Within GGA-PBEsol, a substitutional P impurity at the Si site (next to 1 C) in Si₇C [P4̄3m] (substituted fraction x = 1/28) is found to have a density of states within about 0.4 eV of the Fermi energy of 0.133 states/eV per atom.
Within r2SCAN+rVV10, a two-dimensional structure of 3R-tungsten disulfide [R3m] (2 layers thick) (remark: doubtful) is found to have an electron affinity χ of 3.90 eV.
In experiments on CrSi2 (C40, P6222), the work function is 3.9 eV. the (0001) hexagonal chromium disilicide surface (d_slab = 6.4 Å) was studied in GGA-PBE (remark: doubtful), where its work function Φ equals 4.27 eV.
BaCr₂As₂ [I4/mmm] was studied in GGA-PBEsol (remark: not the ground state), where its volume per atom equals 20.4 A^3/atom.
Within PET-OMAD-S (machine-learned potential), the (101̄0) VMoN₂ surface [P3̄m1] (d_slab = 7.2 Å) is found to have an E_surf of 2.10 J/m^2.
Within GGA-PBE, a two-dimensional structure of Ge₂TeSSe₂ is found to have an average nearest-neighbour interatomic distance of 2.569 angstrom, a thickness d from the bottommost to the topmost atom of 3.613 angstrom, a unit-cell parameter a of 7.360 angstrom, a lattice parameter b of 12.42 angstrom, an average distance d_avg from S to the 3 nearest atoms of 2.478 angstrom and an average distance d_avg from Te to the 3 nearest atoms of 2.768 angstrom.
A neutral Ga-site vacancy (next to 3 P and 1 Sb) in Ga₄P₂AsSb [R3m] (32-atom host supercell) was studied in r2SCAN meta-GGA (remark: doubtful: the moment doesn't fit the electron count, so bands are partly filled on this k-mesh), where its total spin magnetic moment of the cell equals 0.704 μB and its maximum spin magnetic moment on a single atom equals 0.085 μB.
SrSnP [P4/nmm] was studied in DFT-LDA, where its density of states within about 0.2 eV of the Fermi energy equals 0.279 states/eV per atom.
Within PET-OMAD-S+D3(BJ) (machine-learned potential), InGaSSe [R3m] is found to have a bulk modulus B_0 of 34 GPa.
Within HSE06@PBE, a two-dimensional structure of In₂SeS [Cm] (3 layers thick) is found to have an ionization potential of 5.97 eV.
GeBi₂Te₄ [R3m] was studied in GGA-PBE, where its hole conductivity effective mass (directional harmonic mean) equals 0.238 m_0.
The (111) surface of Cs2TaCl6 [Fm-3m] (6.1 Å film) was studied in GGA-PBE, where its work function Φ equals 3.19 eV.